tin bismuth selenide (SnBiSe₃) (P2₁/m) | MS-B86bl | density of states within about 0.4 eV of the Fermi energy: 0.397 states/eV per atom
lutetium selenide (LuSe) (P6₃/mmc) | MS-PBEl (remark: doubtful: it includes the strain energy of another functional's geometry) | E_f: -1.6 eV atom⁻¹
HfMn₄Zn intermetallic (F4̄3m) | WC | density of states within about 0.4 eV of the Fermi energy: 1.231 states/eV per atom
Pb4SSeTe2 (R-3m) | MVS | calculated band gap E_g: 1.0 eV
alpha-cristobalite GeO₂ | WC | calculated band gap E_g: 3.5 eV [observed: GeO2 (amorphous): optical gap = 5.6 eV (absorption edge, fused glass)]
strontium tin oxide (Sr₆Sn₂O) (P3̄m1) | r2SCAN | atomic volume: 32 Å^3/atom
HfZrSiGeSe8 (P2), 2 + 2 superlattice | PET-OMAD-S (machine-learned potential) | E_f: -0.7 eV atom⁻¹
Ti₂NbMo₃ intermetallic (C2/m) | PBEsol | density of states within about 0.4 eV of the Fermi energy: 1.118 states/eV per atom
Hf2Ti2Fe3Ir (P4mm), 2 + 2 superlattice | LDA (remark: doubtful) | K_0: 218 GPa
Sc₃BiSbTe (P2/m), periodic 1/1 multilayer | HSE12 | density of states within about 0.4 eV of the Fermi energy: 0.309 states/eV per atom
TiCoNiAl₂ intermetallic (Pm), periodic 1/1 multilayer | PBEsol | atomic volume: 13 Å^3/atom
BaSrNi2Zn2Si2Ge2 (C222), 1 + 1 superlattice | HLE17 | density of states within about 0.4 eV of the Fermi energy: 0.335 states/eV per atom
copper indium gallium oxide (Cu₂InGaO₄) (R3̄m), periodic 1/1 multilayer | HSE06 | theoretical density: 6.315 g/cm3 | mean nearest-neighbour distance: 1.908 Å | cell parameter a: 3.143 Å | c-axis lattice parameter: 34.63 Å | In–neighbour distance averaged over the 6 closest atoms: 2.139 Å | Ga–neighbour distance averaged over the 6 closest atoms: 2.046 Å
vanadium cobalt nickel silicide (VCoNiSi₃) (R3m) | r2SCAN | theoretical density: 5.401 g/cm3 | mean nearest-neighbour distance: 2.316 Å | cell parameter a: 3.777 Å | c-axis lattice parameter: 18.88 Å | V–neighbour distance averaged over the 10 closest atoms: 2.542 Å
rubidium lanthanum sulfide (RbLaS₂) (R3̄m) | r2SCAN | direction-averaged hole mass m_h (harmonic mean): 0.833 mₑ
zinc hafnium tin oxide (Zn₂HfSnO₆) (R3), periodic 1/1 multilayer | optB88-vdW (remark: doubtful) | direction-averaged hole mass m_h (harmonic mean): 5.198 mₑ
YZrNi₂Al intermetallic (Imm2) | PBEsol | atomic volume: 17 Å^3/atom
gallium bismuth aluminum oxide (GaBiAl₂O₆) (R3), periodic 1/1 multilayer | mTASK | electron band mass: 0.59 mₑ
Mn₂SSe₂, 2D form, bilayer, 180° twist, Se on top of Se | r2SCAN | calculated band gap E_g: 0.0 eV
BaSr₃In₄As₂P₂ (I4mm), periodic 1/1 multilayer | HSE06 | calculated band gap E_g: 0.0 eV
CoRhIn₄ intermetallic (Pmmm), periodic 1/1 multilayer | LDA (remark: doubtful: it includes the strain energy of another functional's geometry) | E_f: -0.2 eV atom⁻¹
LaPdAl2 (Cmcm) | r2SCAN | theoretical density: 5.675 g/cm3 | mean nearest-neighbour distance: 2.730 Å | cell parameter a: 4.415 Å | lattice parameter b: 18.10 Å | c-axis lattice parameter: 4.384 Å | Al–neighbour distance averaged over the 3 closest atoms: 2.568 Å
Y₃ZrIr₄ intermetallic (P4/mmm) | r2SCAN | calculated band gap E_g: 0.0 eV
MgGeSb₂ (I4̄2d) | HSE06 | E_f: -0.1 eV atom⁻¹
yttrium lutetium tantalum nitride (YLuTa₂N₄) (P3̄m1), periodic 3/3 multilayer | r2SCAN | atomic volume: 12 Å^3/atom
ZnInAsS (R3m) | PBEsol | E_f: -0.4 eV atom⁻¹
PdAuNiSn₂ intermetallic (P3m1) | PET-OMat-S (machine-learned potential) | arithmetic mean of the Voigt and Reuss shear moduli: 16.53 GPa | Young's modulus (Voigt–Reuss–Hill average): 47.02 GPa | single-crystal elastic constant C11: 123.2 GPa | single-crystal elastic constant C12: 96.92 GPa | single-crystal elastic constant C13: 77.15 GPa | single-crystal elastic constant C33: 166.1 GPa
copper aluminum bromide (CuAlBr₄) (I4̄) | r2SCAN (remark: doubtful) | direction-averaged hole mass m_h (harmonic mean): 3.984 mₑ
Cd₂SiGeN₄ (P222₁), periodic 2/2 multilayer | PET-OMAD-S (machine-learned potential) | atomic volume: 12 Å^3/atom
cesium nickel rhodium sulfide (Cs₂NiRhS₄) (P2/m), periodic 3/3 multilayer | HSE06 | E_f: -0.7 eV atom⁻¹
Gd₂VAsO₈ (Pmma), periodic 2/2 multilayer | PBEsol (remark: doubtful) | electron band mass: 4.52 mₑ
TiNi₂Al₂ intermetallic (R3m) | MACE-MPA-0 (machine-learned potential) | E_f: -0.3 eV atom⁻¹